Simulation summary

HSE06 gives N substituting for O near the SiO2/GaN interfaces on both polar faces (amorphous SiO2 on GaN(000-1) (N face), interface no. 2, 2.6 Å from the interface into the SiO2, site with 2 Si nearest neighbours) (remark: one site in one model; this method missed its lab check; includes rebonding) a trap energy ET − Ev in GaN band-edge reference, vertical transition 0 → -1 of 3.84 eV, a structural relaxation energy after vertical charging, q = 0 to q = -1 of 1.70 eV and a ΔQ between the relaxed geometries of charge states 0 and -1 of 10.0 amu^½ Å.

HSE06 gives an Al vacancy near the interface of pseudomorphic Al0.5Ga0.5N on GaN(0001) (1.0 Å into the Al0.5Ga0.5N from interface 2, the N face, (000-1), of GaN against Al0.5Ga0.5N, at a site bonded to 4 N) (remark: one site in one model; a metastable level; the defect moves or rebonds away from this site; not converged with the cell's size; this method missed its lab check; includes rebonding) a trap energy ET − Ev in GaN band-edge reference, vertical transition +3 → +2 of 2.09 eV, a structural relaxation energy after vertical charging, q = +3 to q = +2 of 1.11 eV, a trap energy ET − Ev in GaN band-edge reference, vertical transition +2 → +3 of -0.16 eV, a structural relaxation energy after vertical charging, q = +2 to q = +3 of 1.14 eV and a ΔQ between the relaxed geometries of charge states +3 and +2 of 4.3 amu^½ Å.